First-principles data

With HSE06, we obtain for Mg3Y2CuAu intermetallic (space group P1, no. 1) a N(E) within ~0.4 eV of EF of 0.488 states/eV per atom.
Calculations on ordered Ta0.5Nb0.5Pd3 (space group P21/m, no. 11) (at 8 GPa) with r2SCAN yield a N(E) within ~0.4 eV of EF of 0.510 states/eV per atom.